Simulation summary

hexagonal Co2 Ga1 S6 Ta1 (No. 194) was studied in r2SCAN+rVV10 (remark: the magnetic order is undecided), where its magnetic moment equals 0.02 μB per atom.
monoclinic Br1 In3 Te4 (No. 5) was studied in r2SCAN+rVV10, where its compression modulus equals 19 GPa.
Within r2SCAN+rVV10, AgInSn2As4 (I-4) is found to have a formation energy from the elements of -0.12 eV/atom.
Within r2SCAN+U, orthorhombic In1 Ir1 O5 Ti1 (No. 19) is found to have a density of 8.37 g/cc and an energy above the convex hull of competing phases of 112 meV per atom.
Within PBEsol+DMFT at 600 K with a fixed double counting, paramagnetic, tetragonal C1 Mn3 Nb3 (No. 109) (double counting: fixed, bands: pbesol, kelvin: 600) is found to have a DMFT bandgap Eg in the PM phase of 0.0 eV, a largest long-lived local moment along one axis in paramagnetic DMFT of 2.10 Bohr magnetons and a largest instantaneous local magnetic moment along one axis from DMFT of 2.83 Bohr magnetons.
ZrNbFe3Ga (P-3m1) was studied in r²SCAN, where its formation energy from the elements equals -0.26 eV/atom.
Within r²SCAN, tetragonal Cu2 Mn3 Ni1 (No. 131) is found to have a highest magnetic moment on any atom of 3.63 Bohr magnetons, a saturation magnetic polarisation Js of 0.00 T, an absolute spin polarisation at the Fermi level of 0.00 % and an energy by which FM order is favored over the best competing order of -270 meV per magnetic atom.
Within r²SCAN, hexagonal Ge1 Ni2 (No. 194) (treated as non-magnetic) is found to have a density of 9.14 g/cc, an E_coh per atom of 4.62 eV/atom and a density of states at the Fermi level of 0.602 per eV per atom.
AlIrO3 (P63/mmc) was studied in PET-MAD, harmonic, on a structure that the potential relaxed and DFT didn't, where its MLIP-predicted lowest ω_opt(Γ) (< 0 if imaginary) equals 75 cm⁻¹, its highest zone-centre mode wavenumber from an ML force field neglecting LO/TO splitting equals 668 cm⁻¹, its minimum phonon frequency over cell-doubling q-points with a machine-learned interatomic potential (negative values denote imaginary frequencies) equals 51 cm⁻¹, its wavenumber of the largest imaginary mode from a machine-learned force field (written as negative, 0 if absent) equals 0 cm⁻¹, its MLIP maximum phonon frequency equals 753 cm⁻¹ and its mean phonon frequency ⟨ω⟩ (MLIP) equals 443 cm⁻¹.
Within r²SCAN, triclinic Cu3 In1 O3 (No. 2) is found to have a formation energy from the elements of -0.90 eV/atom.
Within GGA-PBEsol, MnTh2N4 (I4/mmm) is found to have a volume per atom of 12.5 Å³/atom.
The (100) surface of ZrO2 (C2/m) was studied in r²SCAN, where its surface energy per unit area equals 0.54 J m⁻². In the lab, ZrO2 (amorphous) shows a mean surface energy of 0.7 J/m² (surface enthalpy, derived from calorimetric data).
tetragonal As2 Mn2 Tl3 (No. 139) was studied in r2SCAN with spin-orbit coupling in second variation, where its orbital contribution μL to the moment of the most magnetic atom in r²SCAN equals 0.020 Bohr magnetons.
TeO2 (P-421m) was studied in r2SCAN+D4, where its magnetic moment equals 0.00 μB per atom.
Fe2O3 (C2/m) was studied in r2SCAN+U+rVV10, where its theoretical E_gap equals 2.24 eV. In experiments on Fe2O3 (α, R-3c), the band gap is 2.2 eV (pure).
Within r2SCAN+rVV10, tetragonal Al1 As2 Cu3 (No. 115) is found to have a density of 6.90 g/cc, an energy above the convex hull of competing phases of 207 meV per atom, an E_coh per atom of 3.71 eV/atom and a density of states at the Fermi level of 0.27 per eV per atom.